DFT results

When A15 V3Au (Pm-3n) (under biaxial strain of -1.6% in the (110) plane) is calculated with PET-MAD-S 1.6 (machine-learned potential), the E(ε) − E(0) is 5.374 meV atom⁻¹ and the mean in-plane stress σ∥ (positive = tensile) is -3.875 GPa.
We ran PET-OMAD-S+D3(BJ) (machine-learned potential) on 2H-WSe2 (under +3.6% shear between [11-20] and [1-100]) and found that its E(ε) − E(0) is 6.073 meV atom⁻¹ and its shearing stress is 2.897 GPa.
When antiperovskite Sr3SnO (Pm-3m) (+1.6% [001] uniaxial strain) is calculated with PBEsol, the E(ε) − E(0) is 1.743 meV atom⁻¹ and the uniaxial normal stress (compression negative) is 1.302 GPa.
We ran r2SCAN on AlNbO4 (P2/c) (+1% biaxial strain in the (100) plane) and found that its E(ε) − E(0) is 1.916 meV atom⁻¹ and its mean in-plane stress σ∥ (positive = tensile) is 3.069 GPa.
We ran Stillinger-Weber (force field) on zinc-blende HgTe (under biaxial strain of +0.5% in the (110) plane) and found that its E(ε) − E(0) is 0.333 meV atom⁻¹ and its mean in-plane stress σ∥ (positive = tensile) is 0.316 GPa.
When KAlSbH (R3m) (biaxially strained by +2% in the (0001) plane, cell otherwise fixed) is calculated with PET-OMat-S (machine-learned potential), the E(ε) − E(0) is 4.975 meV atom⁻¹ and the mean in-plane stress σ∥ (positive = tensile) is 1.436 GPa.
When In2Al5As4Bi3 (R3m) (-1.6% [1-100] uniaxial strain) is calculated with HSE06, the E(ε) − E(0) is 1.594 meV atom⁻¹ and the uniaxial normal stress (compression negative) is -1.266 GPa.
We ran r2SCAN on ordered MgSe0.25Te0.75 (R3m) (under biaxial strain of -2.4% in the (0001) plane) and found that its E(ε) − E(0) is 8.515 meV atom⁻¹ and its mean in-plane stress σ∥ (positive = tensile) is -1.827 GPa.
We ran BKS (force field) on moganite (SiO2) (C2/c) (biaxially strained by +1.5% in the (010) plane, cell otherwise fixed) (remark: doubtful) and found that its E(ε) − E(0) is 3.553 meV atom⁻¹ and its mean in-plane stress σ∥ (positive = tensile) is 3.061 GPa.
We ran HSE12s+SOC on Pb4SnS3Se2 (Imm2) (under biaxial strain of -3% in the (100) plane) and found that its E(ε) − E(0) is 11.33 meV atom⁻¹ and its mean in-plane stress σ∥ (positive = tensile) is -2.718 GPa.
We ran r2SCAN+rVV10 on vulcanite CuTe (Pmmn) (under biaxial strain of +3% in the (001) plane) (remark: doubtful) and found that its E(ε) − E(0) is 9.858 meV atom⁻¹.
When MgO (uniaxial [001] strain of +2%, laterally clamped) is calculated with optPBE-vdW, the E(ε) − E(0) is 2.921 meV atom⁻¹ and the uniaxial normal stress (compression negative) is 5.049 GPa.
We ran PET-OMAD-S (machine-learned potential) on In2SnPb (I-4m2) (uniaxial [010] strain of +2%, laterally clamped) (remark: doubtful: it relaxed to a cell whose proportions differ from the given one's by over 8%) and found that its E(ε) − E(0) is 1.923 meV atom⁻¹ and its uniaxial normal stress (compression negative) is 1.095 GPa.
We ran r2SCAN on Rb3K3TeS2Se3 (R3) (-0.75% [1-100] uniaxial strain) and found that its E(ε) − E(0) is 0.145 meV atom⁻¹ and its uniaxial normal stress (compression negative) is -0.163 GPa.
When ordered Mo0.75W0.25O3 (Cm) (under biaxial strain of -1.2% in the (001) plane) is calculated with vdW-DF, the E(ε) − E(0) is 1.741 meV atom⁻¹ and the mean in-plane stress σ∥ (positive = tensile) is -1.691 GPa.
When Al3PAs2 (P63mc) (-3% [1-100] uniaxial strain) is calculated with PBEsol, the E(ε) − E(0) is 6.959 meV atom⁻¹ and the uniaxial normal stress (compression negative) is -3.283 GPa.
When ordered AlAs0.5Sb0.5 (P-4m2) (-1.5% [110] uniaxial strain) is calculated with MS2, the E(ε) − E(0) is 1.252 meV atom⁻¹ and the uniaxial normal stress (compression negative) is -1.006 GPa.
When Cu2ZnSiS2Te2 (C2) (under biaxial strain of +1.5% in the (001) plane) is calculated with SCAN+rVV10, the E(ε) − E(0) is 2.741 meV atom⁻¹ and the mean in-plane stress σ∥ (positive = tensile) is 1.618 GPa.
When In2GaAsPSb (Cm) (under +3.38% shear between [100] and [010]) is calculated with optB86b-vdW, the E(ε) − E(0) is 2.131 meV atom⁻¹ and the shearing stress is 0.724 GPa.
We ran GAM on B2NP (Pmc21) (-3.6% biaxial strain in the (100) plane) and found that its E(ε) − E(0) is 47.01 meV atom⁻¹ and its mean in-plane stress σ∥ (positive = tensile) is -24.95 GPa.
We ran r2SCAN+D3(BJ)-ATM on Ca2In2S5 (P-3m1) (under biaxial strain of +0.8% in the (0001) plane) and found that its E(ε) − E(0) is 0.981 meV atom⁻¹ and its mean in-plane stress σ∥ (positive = tensile) is 0.776 GPa.
We ran rVV10 on In2Te5 (C2/m) (+2.25% uniaxial strain along [010], other dimensions held) and found that its E(ε) − E(0) is 2.988 meV atom⁻¹ and its uniaxial normal stress (compression negative) is 1.171 GPa.
We ran MS2 on anti-ReO3 Cu3N (under biaxial strain of +0.8% in the (110) plane) and found that its E(ε) − E(0) is 0.739 meV atom⁻¹ and its mean in-plane stress σ∥ (positive = tensile) is 1.438 GPa.
When CuSnF6 (P-1) (-1.5% [010] uniaxial strain) is calculated with CHGNet 0.3.0 (machine-learned potential), the E(ε) − E(0) is 0.243 meV atom⁻¹ and the uniaxial normal stress (compression negative) is -0.359 GPa.